Simulation summary

We ran PBE on In$_{2}$GaAlAs$_{4}$ (space group Pmm2, #25) and found that its minimum optical phonon frequency ω$_{min}$ at the Γ point (imaginary modes negative) is 52.94 cm⁻¹.

When Ga$_{3}$PAs$_{2}$ (space group Imm2, #44) is calculated with MACE-MPA-0 (machine-learned potential), the VRH shear modulus G is 39.69 GPa, the isotropic Young's modulus in the Voigt–Reuss–Hill (VRH) scheme is 100.9 GPa, the polycrystalline Poisson's ratio ν (Hill average) is 0.271, the hardness (Vickers, empirical estimate) is 5.994 GPa, the polycrystalline longitudinal sound velocity is 5.145 km s⁻¹ and the S-wave velocity of the polycrystalline material is 2.885 km s⁻¹.

When ordered W$_{0.75}$Mo$_{0.25}$S$_{2}$ (space group Imm2, #44) (under uniaxial strain of -3% in the [100] direction) is calculated with PBE+D3(BJ), the strain energy per atom is 12.80 meV atom⁻¹ and the σ (uniaxial, tension positive) is -8.004 GPa.

When LaAu (space group Pm$\bar{3}$m, #221) is calculated with vdW-DF-C09, the atomic volume is 25.0 Å³/atom.